{"compound": "a Si dangling bond (backed by one Ge, one O and one Si) with added F near the interface of HfO2/SiO2 on Si0.5Ge0.5(001) strained to Si", "system": "0.6 Å into the Si0.5Ge0.5 from interface 1, the upper (001) face of Si0.5Ge0.5 against SiO2", "method": "DFT-r2SCAN", "remark": "one site in one model; shallow levels aren't counted; a lower structure may be missing", "charge state with the lowest formation energy at every Fermi level in the Si0.5Ge0.5 gap [e]": 0.00}
{"compound": "O dangling bond (backed by one Si) near the interface of SiO2 on Si0.5Ge0.5(001) strained to Si", "system": "distance from interface 1 into the amorphous SiO2: 5.5 Å", "method": "DFT-HSE06", "remark": "one site in one model; shallow levels aren't counted; a metastable neutral radical may be missing", "charge state with the lowest formation energy at every Fermi level in the Si0.5Ge0.5 gap [e]": -1}